Crystal  Case  Functional  Remark  Result
amorphous InGaZnO4 (cooled at 270 K/ps)  Zn atom (bonded to 3 O and 1 H; to 4 O without the defect; 1.71 Å from the defect) at an O vacancy holding one H (charge +1; as H on metal; the missing O was bonded to 2 In and 2 Zn; nearest metals Zn at 1.8 Å, Zn at 1.8 Å, In at 2.6 Å, In at 2.7 Å and Ga at 2.8 Å)  HSE06 on r2SCAN geometries  such values missed their lab check; a learned potential made the glass  ⁶⁷Zn quadrupole coupling C_Q (eQV_zz/h) 36.1 MHz
amorphous 2:1:1 indium-gallium-zinc oxide  Zn atom (bonded to 4 O; 3.86 Å from the defect) at interstitial H (charge -1; as H on metal; nearest metals Ga at 1.6 Å, Zn at 2.4 Å, In at 2.7 Å, In at 3.3 Å and In at 3.3 Å)  r²SCAN  such values missed their lab check; a learned potential made the glass; usually not the lowest form at this charge  ⁶⁷Zn quadrupole coupling C_Q (eQV_zz/h) 27.9 MHz; quadrupolar asymmetry 0.78
amorphous 1:1:4 indium-gallium-zinc oxide  Zn atom (bonded to 4 O at 1.97 to 2.04 Å), undefected host, quenched structure no. 2  LAK on r2SCAN geometries  such values missed their lab check; a learned potential made the glass  ⁶⁷Zn quadrupole coupling C_Q (eQV_zz/h) 11.8 MHz
amorphous 2:2:1 indium-gallium-zinc oxide  Zn atom (bonded to 4 O at 1.85 to 2.13 Å), undefected host, quenched structure no. 1  HSE06 on r2SCAN geometries  such values missed their lab check; a learned potential made the glass  ⁶⁷Zn quadrupole coupling C_Q (eQV_zz/h) 34.8 MHz